Calculated properties

[r²SCAN+rVV10] Ba1 Ca2 P1 Sb1 (space group P4mm): per-axis rms displacement of Ba atoms from equilibrium at 298 K = 0.148 Å, per-axis rms displacement of Ca atoms from equilibrium at 298 K = 0.129 Å, per-axis rms displacement of Sb atoms from equilibrium at 298 K = 0.127 Å, per-axis rms displacement of P atoms from equilibrium at 298 K = 0.114 Å
[r²SCAN] BaCa3F8 (space group Pm-3m): per-axis rms displacement of Ba atoms from equilibrium at 298 K = 0.081 Å, per-axis rms displacement of Ca atoms from equilibrium at 298 K = 0.087 Å, per-axis rms displacement of F atoms from equilibrium at 298 K = 0.108 Å
[r²SCAN] In1 O4 V1 (space group Cmcm): per-axis rms displacement of In atoms from equilibrium at 298 K = 0.076 Å, per-axis rms displacement of V atoms from equilibrium at 298 K = 0.071 Å, per-axis rms displacement of O atoms from equilibrium at 298 K = 0.094 Å
[r²SCAN+rVV10] Ba1 P15 (space group P1̄): per-axis rms displacement of Ba atoms from equilibrium at 298 K = 0.121 Å, per-axis rms displacement of P atoms from equilibrium at 298 K = 0.120 Å
[r²SCAN] B2 C2 Sr1 (space group I4/mcm): per-axis rms displacement of Sr atoms from equilibrium at 298 K = 0.072 Å, per-axis rms displacement of B atoms from equilibrium at 298 K = 0.065 Å, per-axis rms displacement of C atoms from equilibrium at 298 K = 0.071 Å
[r²SCAN+U] CaLaFeTiO6 (space group Pc): per-axis rms displacement of Ca atoms from equilibrium at 298 K = 0.085 Å, per-axis rms displacement of La atoms from equilibrium at 298 K = 0.074 Å, per-axis rms displacement of Fe atoms from equilibrium at 298 K = 0.062 Å, per-axis rms displacement of Ti atoms from equilibrium at 298 K = 0.062 Å, per-axis rms displacement of O atoms from equilibrium at 298 K = 0.081 Å
[r²SCAN+U] Co1 Mn1 O6 Y2 (space group P2₁/c): per-axis rms displacement of Y atoms from equilibrium at 298 K = 0.066 Å, per-axis rms displacement of Co atoms from equilibrium at 298 K = 0.063 Å, per-axis rms displacement of Mn atoms from equilibrium at 298 K = 0.054 Å, per-axis rms displacement of O atoms from equilibrium at 298 K = 0.074 Å
[r²SCAN] Cu1 Ni3 (space group P4/mmm): per-axis rms displacement of Ni atoms from equilibrium at 298 K = 0.066 Å, per-axis rms displacement of Cu atoms from equilibrium at 298 K = 0.069 Å
[r²SCAN] MoB (space group I41/amd): per-axis rms displacement of Mo atoms from equilibrium at 298 K = 0.046 Å, per-axis rms displacement of B atoms from equilibrium at 298 K = 0.062 Å
[r²SCAN] Ca3MnN3 (space group Cmcm): per-axis rms displacement of Ca atoms from equilibrium at 298 K = 0.081 Å, per-axis rms displacement of Mn atoms from equilibrium at 298 K = 0.066 Å, per-axis rms displacement of N atoms from equilibrium at 298 K = 0.084 Å
[r²SCAN+rVV10] Ta1 Te4 (space group P4/ncc): per-axis rms displacement of Ta atoms from equilibrium at 298 K = 0.082 Å, per-axis rms displacement of Te atoms from equilibrium at 298 K = 0.095 Å
[r²SCAN] Br2 Cu3 O4 Sr2 (space group I4/mmm): per-axis rms displacement of Sr atoms from equilibrium at 298 K = 0.098 Å, per-axis rms displacement of Cu atoms from equilibrium at 298 K = 0.092 Å, per-axis rms displacement of O atoms from equilibrium at 298 K = 0.104 Å, per-axis rms displacement of Br atoms from equilibrium at 298 K = 0.121 Å
[r²SCAN+U] Al1 Cr1 Mn1 O4 (space group Imma): per-axis rms displacement of Mn atoms from equilibrium at 298 K = 0.069 Å, per-axis rms displacement of Al atoms from equilibrium at 298 K = 0.061 Å, per-axis rms displacement of Cr atoms from equilibrium at 298 K = 0.057 Å, per-axis rms displacement of O atoms from equilibrium at 298 K = 0.067 Å
[r²SCAN] Cl4 H3 K1 (space group R3̄c): per-axis rms displacement of K atoms from equilibrium at 298 K = 0.222 Å, per-axis rms displacement of H atoms from equilibrium at 298 K = 0.249 Å, per-axis rms displacement of Cl atoms from equilibrium at 298 K = 0.238 Å
[r²SCAN] marcasite-type RuN₂: per-axis rms displacement of Ru atoms from equilibrium at 298 K = 0.051 Å, per-axis rms displacement of N atoms from equilibrium at 298 K = 0.060 Å
[r²SCAN] Ca2PtN2 (space group I4/mmm): per-axis rms displacement of Ca atoms from equilibrium at 298 K = 0.079 Å, per-axis rms displacement of Pt atoms from equilibrium at 298 K = 0.076 Å, per-axis rms displacement of N atoms from equilibrium at 298 K = 0.084 Å
[r²SCAN] As1 Fe1 P1 (space group Pmn2₁): per-axis rms displacement of Fe atoms from equilibrium at 298 K = 0.050 Å, per-axis rms displacement of As atoms from equilibrium at 298 K = 0.057 Å, per-axis rms displacement of P atoms from equilibrium at 298 K = 0.058 Å
[r²SCAN] Ga2 Y1 (space group P6/mmm): per-axis rms displacement of Y atoms from equilibrium at 298 K = 0.081 Å, per-axis rms displacement of Ga atoms from equilibrium at 298 K = 0.100 Å
[r²SCAN] Ca2 Ga1 Pt2 (space group C2/c): per-axis rms displacement of Ca atoms from equilibrium at 298 K = 0.097 Å, per-axis rms displacement of Pt atoms from equilibrium at 298 K = 0.085 Å, per-axis rms displacement of Ga atoms from equilibrium at 298 K = 0.092 Å
[r²SCAN+rVV10] Ag1 I1 (space group F4̄3m): per-axis rms displacement of Ag atoms from equilibrium at 298 K = 0.292 Å, per-axis rms displacement of I atoms from equilibrium at 298 K = 0.240 Å
[r²SCAN] Se4 Ti1 V2 (space group C2/m): per-axis rms displacement of Ti atoms from equilibrium at 298 K = 0.084 Å, per-axis rms displacement of V atoms from equilibrium at 298 K = 0.085 Å, per-axis rms displacement of Se atoms from equilibrium at 298 K = 0.081 Å
[r²SCAN+U] Ca2Ni3O8 (space group C2/m): per-axis rms displacement of Ca atoms from equilibrium at 298 K = 0.074 Å, per-axis rms displacement of Ni atoms from equilibrium at 298 K = 0.058 Å, per-axis rms displacement of O atoms from equilibrium at 298 K = 0.075 Å
[r²SCAN] F2 Fe2 O1 Se2 Sr2 (space group I4/mmm): per-axis rms displacement of Sr atoms from equilibrium at 298 K = 0.093 Å, per-axis rms displacement of Fe atoms from equilibrium at 298 K = 0.099 Å, per-axis rms displacement of O atoms from equilibrium at 298 K = 0.110 Å, per-axis rms displacement of Se atoms from equilibrium at 298 K = 0.089 Å, per-axis rms displacement of F atoms from equilibrium at 298 K = 0.100 Å
[r²SCAN] Ge2 Y1 (space group Cmmm): per-axis rms displacement of Y atoms from equilibrium at 298 K = 0.093 Å, per-axis rms displacement of Ge atoms from equilibrium at 298 K = 0.108 Å